{"compound": "Ti2Ir2BiAs", "space_group": "Pm", "method": "DFT-r2SCAN", "6p-projected electron count per Bi site in the occupied bands": 3.6, "Bi 6p-band center vs. VBM (occupied states) [eV]": -3.70, "4s-projected electron count per As site in the occupied bands": 1.6, "As 4s-band center vs. VBM (occupied states) [eV]": -11.85, "4p-projected electron count per As site in the occupied bands": 3.7, "As 4p-band center vs. VBM (occupied states) [eV]": -4.13}
{"compound": "V₂Cr₄Zn₃C₃", "space_group": "C2/c", "method": "DFT-r2SCAN", "3d-projected electron count per V site in the occupied bands": 3.9, "occupied V 3d band centre relative to EF [eV]": -2.63, "3d-projected electron count per Cr site in the occupied bands": 5.2, "occupied Cr 3d band centre relative to EF [eV]": -2.63, "3d-projected electron count per Zn site in the occupied bands": 10, "occupied Zn 3d band centre relative to EF [eV]": -7.28}
{"compound": "SrRu₂Sn₃", "space_group": "Cmcm", "method": "DFT-r2SCAN", "4d-projected electron count per Ru site in the occupied bands": 7.7, "occupied Ru 4d band centre relative to EF [eV]": -2.12, "5s-projected electron count per Sn site in the occupied bands": 1.4, "occupied Sn 5s band centre relative to EF [eV]": -8.03, "5p-projected electron count per Sn site in the occupied bands": 2.7, "occupied Sn 5p band centre relative to EF [eV]": -3.34}
{"compound": "Ag₃Zn₂", "space_group": "Fdd2", "method": "DFT-r2SCAN", "4d-projected electron count per Ag site in the occupied bands": 9.9, "occupied Ag 4d band centre relative to EF [eV]": -5.13, "3d-projected electron count per Zn site in the occupied bands": 10, "occupied Zn 3d band centre relative to EF [eV]": -7.65}